Simulation summary

[LDA] Zn3Ga (Immm): density of states within about 0.2 eV of the Fermi level = 0.285 states/eV per atom, mean Fermi velocity = 13.19 10⁵ m/s
[PBEsol] Ta2VC2Si (I4mm), at the lattice parameters of Ta2NbC2Si: density of states within about 0.2 eV of the Fermi level = 0.397 states/eV per atom, Drude plasma energy (mean over directions) = 2.394 eV, Drude plasma energy (in the basal plane) = 2.875 eV, resistivity times mean free path, ρλ (mean over directions) = 27.98 10⁻¹⁶ Ω m², resistivity times mean free path, ρλ (in the basal plane) = 19.64 10⁻¹⁶ Ω m²
[PBEsol] Sn3Ge5 (P3m1): density of states within about 0.2 eV of the Fermi level = 0.159 states/eV per atom
[LDA (VWN)] WTiS2Se2 (P-6m2): density of states within about 0.2 eV of the Fermi level = 0.238 states/eV per atom
[PBE] SrTaTe3 (P6_3/mmc): density of states within about 0.2 eV of the Fermi level = 0.434 states/eV per atom
[rSCAN] TaVS5 (I4mm): density of states within about 0.2 eV of the Fermi level = 0.542 states/eV per atom
[PBE+D3(BJ)] 1T-tantalum(IV) sulfide (P-3m1): density of states within about 0.2 eV of the Fermi level = 0.466 states/eV per atom, mean Fermi velocity = 5.587 10⁵ m/s
[PBEsol] delta-hafnium mononitride: density of states within about 0.2 eV of the Fermi level = 0.311 states/eV per atom, mean Fermi velocity = 10.78 10⁵ m/s
[MS2] NbWMo5 (Fmm2), [001] axis strained uniaxially by -0.8%: density of states within about 0.2 eV of the Fermi level = 0.504 states/eV per atom
[PBEsol] 3C-elemental silver, [110] axis strained uniaxially by -3%: density of states within about 0.2 eV of the Fermi level = 0.261 states/eV per atom, mean Fermi velocity = 14.19 10⁵ m/s, uniaxial stress, positive in tension = -4.116 GPa
[r2SCAN] ZrN (zirconium mononitride) (P6_3/mmc): density of states within about 0.2 eV of the Fermi level = 0.253 states/eV per atom
[PBEsol] KTi2CP (P4mm), (110) plane strained biaxially by -0.75% (remark: doubtful): density of states within about 0.2 eV of the Fermi level = 0.316 states/eV per atom
[PBEsol] SrAl2PbO6 (P4/mmm), at 4 GPa: density of states within about 0.2 eV of the Fermi level = 0.523 states/eV per atom
[SCAN] Ge3C (P3m1): density of states within about 0.2 eV of the Fermi level = 0.252 states/eV per atom
[optB86b-vdW] CaCoNiP2 (I-4m2): density of states within about 0.2 eV of the Fermi level = 0.720 states/eV per atom, spin polarisation near the Fermi level = -27.72 %, largest spin moment on one atom = 0.492 μB
[PBE+D3(BJ)] TiReSSe3 (P3m1), at the lattice parameters of NbReSSe3: density of states within about 0.2 eV of the Fermi level = 0.638 states/eV per atom, spin polarisation near the Fermi level = 11.02 %, largest spin moment on one atom = 0.266 μB
[r2SCAN] Ag2Hg (P6/mmm): density of states within about 0.2 eV of the Fermi level = 0.303 states/eV per atom, mean Fermi velocity = 12.61 10⁵ m/s
[PBEsol] CaP6 (Pm-3m): density of states within about 0.2 eV of the Fermi level = 0.388 states/eV per atom
[rev-vdW-DF2] TaMoTe4 (P-6m2), (0001) plane strained biaxially by +1.2%: density of states within about 0.2 eV of the Fermi level = 0.539 states/eV per atom, energy relative to the unstrained cell = 2.948 meV/atom, mean in-plane stress, positive in tension = 1.599 GPa
[PBEsol] V2O5 (vanadia) (I4/mmm): density of states within about 0.2 eV of the Fermi level = 0.298 states/eV per atom
[MS2] ReSSe, sheet: density of states within about 0.2 eV of the Fermi level = 0.670 states/eV per atom
[LDA] ordered GaTe0.5S0.5 (P4/mmm): density of states within about 0.2 eV of the Fermi level = 0.323 states/eV per atom, mean Fermi velocity = 9.336 10⁵ m/s
[PBEsol] IrNi3Ge2Si2 (Pm), at 3 GPa: density of states within about 0.2 eV of the Fermi level = 0.288 states/eV per atom
[LAK] PdCoOS (R3m), (11-20) plane strained biaxially by -1% (remark: doubtful): density of states within about 0.2 eV of the Fermi level = 0.167 states/eV per atom
[PBE+D3(BJ)] YMoSe3 (P3m1): density of states within about 0.2 eV of the Fermi level = 0.482 states/eV per atom, spin polarisation near the Fermi level = 1.96 %, largest spin moment on one atom = 1.049 μB
[optB88-vdW] WPCl (P-6m2): density of states within about 0.2 eV of the Fermi level = 0.641 states/eV per atom
[PBEsol] fcc erbium metal, [001] axis strained uniaxially by -1.6%: density of states within about 0.2 eV of the Fermi level = 8.748 states/eV per atom, spin polarisation near the Fermi level = -87.09 %, largest spin moment on one atom = 2.339 μB, energy relative to the unstrained cell = 0.310 meV/atom, uniaxial stress, positive in tension = -0.160 GPa; vs expt.: unstrained Er (phase not stated): ordered moment 9 μB (for Er, 4.2 K, neutron diffraction)
[PBEsol] YHfCoNi (Pmc2_1), [100] axis strained uniaxially by +1.6%: density of states within about 0.2 eV of the Fermi level = 0.718 states/eV per atom, energy relative to the unstrained cell = 0.702 meV/atom, uniaxial stress, positive in tension = 0.952 GPa
[PBEsol] SrRuS3 (Imma): density of states within about 0.2 eV of the Fermi level = 0.871 states/eV per atom, spin polarisation near the Fermi level = -19.95 %, largest spin moment on one atom = 0.795 μB
[PBE] Co2InSb (P21): density of states within about 0.2 eV of the Fermi level = 0.945 states/eV per atom, spin polarisation near the Fermi level = -48.48 %, largest spin moment on one atom = 0.822 μB
[r2SCAN] NbReS2Se2 (P-6m2): density of states within about 0.2 eV of the Fermi level = 0.696 states/eV per atom
[PBEsol] Sr2AuCrO4 (P4/mmm) (remark: not the ground state; doubtful): density of states within about 0.2 eV of the Fermi level = 0.177 states/eV per atom, spin polarisation near the Fermi level = 59.60 %